Calculated properties

According to ωB97X-D3(BJ), the bimolecular gas-phase exchange MoF6 + AlH3 → MoHF5 + AlH2F has a length of the newly formed Mo–H bond in the first product of 1.65 Å, a Mayer's bond order for the new molybdenum-hydrogen bond in the first-listed product of 0.92, a Hirshfeld stockholder charge on the first product's molybdenum atom of 1.06 e, a distance between the newly bonded Al and F atoms in the second product of 1.66 Å, a Mayer bond order (MBO) of the newly formed Al–F bond in the second product of 1.08 and a Hirshfeld atomic charge of Al in the second reaction product of 0.61 e.
At the ωB97X-D3(BJ) level, the gas-phase reaction MoCl5 + SiH(NH2)3 → MoHCl4 + SiCl(NH2)3 (second reactant: a molecular model of a hydride on nitride; surface modeled: silicon nitride) shows a length of the newly formed Mo–H bond in the first product of 1.64 Å, a Mayer's bond order for the new molybdenum-hydrogen bond in the first-listed product of 0.92, a Hirshfeld stockholder charge on the first product's molybdenum atom of 0.61 e, a distance between the newly bonded Si and Cl atoms in the second product of 2.07 Å, a Mayer bond order (MBO) of the newly formed Si–Cl bond in the second product of 1.10 and a Hirshfeld atomic charge of Si in the second reaction product of 0.44 e.
According to ωB97X-D3(BJ), the bimolecular gas-phase exchange MoO2I2 + Si2H6 → MoH(O)2I + SiH3SiH2I has a length of the newly formed Mo–H bond in the first product of 1.70 Å, a Mayer's bond order for the new molybdenum-hydrogen bond in the first-listed product of 0.93, a Hirshfeld stockholder charge on the first product's molybdenum atom of 0.79 e, a distance between the newly bonded Si and I atoms in the second product of 2.43 Å, a Mayer bond order (MBO) of the newly formed Si–I bond in the second product of 1.12 and a Hirshfeld partial charge on Si at the reaction center of the second product of 0.19 e.
At the ωB97X-D3(BJ) level, gaseous MoH(CO)2⁻ (triplet, anion of: dicarbonylhydridomolybdenum) (remark: a ground state's spin is unsure) shows a d(Mo–H) of 1.915 Å, a center–ligand internuclear distance R(Mo–C) of 1.913 Å, a bond angle ∠(C–Mo–C) of 70 deg and an angle between the Mo–C and Mo–H bonds of 145 deg.